Computed values

[RPBE] Ti grown pseudomorphically on TiN(111), with O filling all sites of the next N layer (remark: the same calculation in r2SCAN+rVV10 missed its lab check on wetting; an idealized termination): energy per atom to add monolayer 1 from the unstrained bulk metal (negative if it wets) = 0.66 eV, energy per atom to add monolayer 2 from the unstrained bulk metal = -0.43 eV, energy per atom to add monolayer 3 from the unstrained bulk metal = 0.07 eV, change in surface energy from the first monolayer, against the bulk metal = 1.36 J/m², binding energy per atom of the first monolayer against free atoms (positive if bound) = 4.16 eV
[r2SCAN+rVV10] pseudomorphic Au on bare WC(0001), ending in W (remark: this method missed its lab check on wetting): energy per atom to add monolayer 1 from the unstrained bulk metal (negative if it wets) = -0.66 eV, energy per atom to add monolayer 2 from the unstrained bulk metal = -0.18 eV, energy per atom to add monolayer 3 from the unstrained bulk metal = -0.08 eV, change in surface energy from the first monolayer, against the bulk metal = -1.44 J/m², binding energy per atom of the first monolayer against free atoms (positive if bound) = 4.48 eV
[GGA-PBEsol] pseudomorphic Cu on the (100) surface of fcc Co (remark: the same calculation in r2SCAN+rVV10 missed its lab check on wetting): energy per atom to add monolayer 1 from the unstrained bulk metal (negative if it wets) = -0.24 eV, energy per atom to add monolayer 2 from the unstrained bulk metal = 0.01 eV, energy per atom to add monolayer 3 from the unstrained bulk metal = 0.00 eV, change in surface energy from the first monolayer, against the bulk metal = -0.64 J/m², binding energy per atom of the first monolayer against free atoms (positive if bound) = 4.32 eV, energy per atom to bury the first monolayer under the substrate's top layer = 0.62 eV
[RPBE] pseudomorphic Nb on Rh(111) (remark: the same calculation in r2SCAN+rVV10 missed its lab check on wetting): energy per atom to add monolayer 1 from the unstrained bulk metal (negative if it wets) = 0.13 eV, energy per atom to add monolayer 2 from the unstrained bulk metal = 0.22 eV, energy per atom to add monolayer 3 from the unstrained bulk metal = 0.42 eV, change in surface energy from the first monolayer, against the bulk metal = 0.34 J/m², binding energy per atom of the first monolayer against free atoms (positive if bound) = 6.25 eV, energy per atom to bury the first monolayer under the substrate's top layer = -0.90 eV
[GGA-PBEsol] pseudomorphically strained Ti thin film on an adsorbate-free MgO(100) substrate (remark: the same calculation in r2SCAN+rVV10 missed its lab check on wetting): energy per atom to add monolayer 1 from the unstrained bulk metal (negative if it wets) = 1.41 eV, energy per atom to add monolayer 2 from the unstrained bulk metal = -0.45 eV, energy per atom to add monolayer 3 from the unstrained bulk metal = 0.04 eV, change in surface energy from the first monolayer, against the bulk metal = 2.57 J/m², binding energy per atom of the first monolayer against free atoms (positive if bound) = 4.41 eV
[rev-vdW-DF2] pseudomorphic iron on platinum (110) (remark: the same calculation in r2SCAN+rVV10 missed its lab check on wetting): energy per atom to add monolayer 1 from the unstrained bulk metal (negative if it wets) = -0.44 eV, energy per atom to add monolayer 2 from the unstrained bulk metal = 0.70 eV, energy per atom to add monolayer 3 from the unstrained bulk metal = -0.04 eV, change in surface energy from the first monolayer, against the bulk metal = -0.64 J/m², binding energy per atom of the first monolayer against free atoms (positive if bound) = 5.47 eV, energy per atom to bury the first monolayer under the substrate's top layer = -0.02 eV
[r2SCAN+rVV10] pseudomorphic rhodium on platinum (100) (remark: this method missed its lab check on wetting): energy per atom to add monolayer 1 from the unstrained bulk metal (negative if it wets) = 0.28 eV, energy per atom to add monolayer 2 from the unstrained bulk metal = -0.03 eV, change in surface energy from the first monolayer, against the bulk metal = 0.59 J/m², binding energy per atom of the first monolayer against free atoms (positive if bound) = 5.51 eV, energy per atom to bury the first monolayer under the substrate's top layer = -0.42 eV
[RPBE] pseudomorphic W on Au(110) (remark: the same calculation in r2SCAN+rVV10 missed its lab check on wetting; includes a change of the substrate itself): energy per atom to add monolayer 1 from the unstrained bulk metal (negative if it wets) = 2.90 eV, energy per atom to add monolayer 2 from the unstrained bulk metal = 0.09 eV, change in surface energy from the first monolayer, against the bulk metal = 3.73 J/m², binding energy per atom of the first monolayer against free atoms (positive if bound) = 4.75 eV, energy per atom to bury the first monolayer under the substrate's top layer = -1.06 eV